According to r2SCAN+rVV10, a Cl atom (bonded to 3 Mo of the surface) of reacted HCl (split into Cl (on Mo) and H (on Mo)) on bare Mo(110) slab (adsorption density 0.89 nm⁻²) (remark: other products may be lower) has a shortest bond length Cl-Mo (to the surface) of 2.50 Å, a longest bond length Cl-Mo (to the surface) of 2.57 Å and a height above the adsorbate-free surface's top heavy atom of 1.9 Å.